Simulation summary

Crystal	Symmetry	Method	Lattice parameter a [angstrom]	Cell parameter along the b axis [angstrom]	Cell parameter along the c axis [angstrom]
Pd2TeSe3	Pc	rev-vdW-DF2	6.352	6.305	6.366